First-principles data

PET-OMat-S+D3(BJ) (machine-learned potential) gives BaAl2Se4 (I422) a formation energy per atom of -1.28 eV per atom. In the lab, CrP (Pnma) shows a formation enthalpy of -106.7 kJ/mol (298 K, relative to red phosphorus). PBEsol predicts that CrP (Cmcm) has a formation energy per atom of -0.40 eV per atom. PBEsol predicts that Sr2ZnSeO6 (Fm-3m) has a formation energy per atom of -1.89 eV per atom. HSE06 predicts that SnMoS4 (Cm) (remark: doubtful: it includes the strain energy of another functional's geometry) has a formation energy per atom of -0.29 eV per atom.